Calculated properties

Q: What does LDA give for Mn2NiPd (P4/mmm) (remark: doubtful: it includes the strain energy of another functional's geometry)?
A: The energy of mixing ΔE_mix (reference states: MnPd and MnNi, both in space group P4/mmm) is 56.38 meV atom⁻¹.